First-principles data

## HfB2 (space group P6/mmm), N trapped at a vacancy of Hf
RPBE on rescaled r²SCAN geometries results
remark: not checked against measurements
common logarithm of the vacancy content per matrix atom that puts half of the N in N–vacancy complexes at 100 °C: -15.7
common logarithm of the vacancy content per matrix atom that puts half of the N in N–vacancy complexes at 400 °C: -9.1
common logarithm of the vacancy content per matrix atom that puts half of the N in N–vacancy complexes at 800 °C: -6.0

## iridium dioxide (space group No. 136), N bound to the O vacancy
RPBE on rescaled r²SCAN geometries results
remark: not checked against measurements
common logarithm of the vacancy content per matrix atom that puts half of the N in N–vacancy complexes at 100 °C: -71.6
common logarithm of the vacancy content per matrix atom that puts half of the N in N–vacancy complexes at 400 °C: -39.6
common logarithm of the vacancy content per matrix atom that puts half of the N in N–vacancy complexes at 800 °C: -24.8